Computed values

Q: What does r2SCAN-D4//ωB97X-D3(BJ) give for the gas-phase dissociative ionization e⁻ + Ga(NH3) → Ga + NH3⁺ + 2 e⁻ (remark: not checked against measurements)?
A: The thermodynamic threshold energy at 0 K is 10.36 eV.

Q: What does r2SCAN on HSE06 geometries give for the niobium interstitial in silicon (Si) (charge +1, spin 1, about C3v symmetry, nucleus: Si with 4 Si at 2.33 to 2.44 Å and 1 Nb at 2.49 Å, 2.49 Å from the atom with the most spin, mean of 3 alike) (remark: sensitive to the k-mesh; the isotropic part lacks core polarization)?
A: The Fermi-contact hyperfine coupling a for silicon-29 is 13.2 MHz and the silicon-29 dipolar hyperfine coupling constant (A∥ − A_iso)/2 is 0.91 MHz.

Q: What does r2SCAN give for polar orthorhombic (Pca21) Hf0.5Zr0.5O2 with Mg on 3.12% of the cation sites and compensating vacancies on 1.56% of the O sites (clamped to the polar phase's (001) plane at +2% biaxial strain, in its own lowest orientation, one quasi-random Zr16Hf15MgO63 cell) (remark: not checked against measurements)?
A: The pseudocubic lattice parameter, shortest axis is 4.998 angstrom, the intermediate axis length of the pseudocubic unit cell is 5.150 angstrom and the pseudocubic long-axis length is 5.363 angstrom.

Q: What does PBEsol ΔSCF on r2SCAN+rVV10 geometries give for an O atom (in a molecule with no bond to the surface; bonded to H and C; donating an H bond to O) of intact adsorbed CF3COOH on amorphous SiO2 with 4.1 OH per nm² (coverage 0.69 per nm²) (remark: not checked against measurements; one small patch, and a learned potential made the glass; the surface is metastable, as it has a lower form)?
A: The change in oxygen 1s binding energy from that of oxygen bonded to hydrogen and carbon in CF3COOH vapor is -1.32 eV.

Q: What does transition-state theory on ωB97M(2)//PBE0-D3(BJ) give for the gas-phase reaction Ga(NMe2)3 + NH3 → Ga(NH2)(NMe2)2 + HNMe2 (remark: not checked against measurements; the barrier from the reactants' complex may be much higher)?
A: The log10(k_obs/s⁻¹) under pseudo-first-order conditions, 100 Pa co-reactant, 200 °C is 1.9, the log10(k_obs/s⁻¹) under pseudo-first-order conditions, 100 Pa co-reactant, 300 °C is 2.1 and the log10(k_obs/s⁻¹) under pseudo-first-order conditions, 100 Pa co-reactant, 400 °C is 2.2.

Q: What does PBEsol on r2SCAN+rVV10 geometries give for rutile TiO2 with 2 Y_Ti and 2 Li_i per 8-f.u. cell (lowest arrangement found, stress-free, space group Ima2, the ideal rutile cell's axes a ≤ b) (remark: not checked against measurements)?
A: The average a-axis dynamical effective charge of titanium is 5.21 e, the ⟨Z*bb⟩ of Ti is 5.21 e, the mean titanium Born dynamical charge along c is 5.74 e, the average a-axis dynamical effective charge of yttrium is 4.10 e, the ⟨Z*bb⟩ of Y is 4.10 e and the mean yttrium Born dynamical charge along c is 4.85 e.

Task: estimate the rev-vdW-DF2 result for the reaction Ru(CH2CHCHCH2)(PhEt)* → Ru(CH2CHCHCH)(PhEt)* + H* on Ru(0001) precovered with 3.8 NH per nm² (1.59 nm² cell, PhEt: ethylbenzene).
Answer: d(C–H) at the transition state for the bond being cleaved 1.57 angstrom, magnitude of the TS imaginary frequency with the slab atoms held fixed 798 1/cm, net Bader charge of the adsorbate at the transition state -0.76 e and ZPE correction to the forward barrier -0.24 eV

Q: What does ωB97M-V//ωB97X-D3(BJ) give for the gas-phase dissociative ionization e⁻ + ZnMeF → ZnMe + F⁺ + 2 e⁻ (remark: not checked against measurements)?
A: The thermodynamic threshold energy at 0 K is 22.96 eV.

Q: What does PBEsol on HSE06 geometries give for a vacancy of Ga next to interstitial H in zinc-blende GaAs (F-43m) (charge -1, spin 1/2, about Cs symmetry, nucleus: Ga with 4 As at 2.43 to 2.48 Å, 2.43 Å from the atom with the most spin, mean of 2 alike) (remark: probably depends on the cell's size)?
A: The Voronoi spin population of the atom is 0.008 electrons.

Q: What does HSE06+rVV10 on r2SCAN+rVV10 geometries give for a single Ru atom on free-standing graphene with a V_C monovacancy, 4% biaxial tensile strain (remark: the same calculation in r2SCAN+rVV10 missed its lab check)?
A: The depth of the deepest binding site below the free-atom energy (positive if bound) is 9.18 eV, the transition-state energy for penetration relative to the free atom is -7.04 eV, the energy at the most stable site relative to an adatom on the pristine sheet is -7.30 eV and the ETS for penetration vs. adatom on the pristine sheet is -5.17 eV.

Task: estimate the ωB97M(2)//PBE0-D3(BJ) result for the gas-phase reaction MoO2(OEt)2 → MoO2(OEt) + OEt (remark: not checked against measurements).
Answer: bond-breaking enthalpy at 298 K 407.7 kJ/mol

Task: estimate the ωB97M-V//r2SCAN+rVV10 result for the ligand transfer F* + Al(CH3)3 → CH3* + AlF(CH3)2, which hands CH3 to a top Si atom (originally bonded to 3 N and 1 F) on β-Si3N4(0001) surface terminated with 6.0 F and 6.0 NH per nm² (1.50 nm² cell) (remark: r2SCAN+rVV10 missed its lab check on barriers; a higher saddle may lie on the way).
Answer: activation energy Ea, referenced to the adsorbed state 1.49 eV, transition-state energy vs. reactants at infinite separation 0.75 eV, reverse activation energy from the adsorbed products 1.73 eV and maximum energy climb along the path through desorption, from any state to a later one 1.49 eV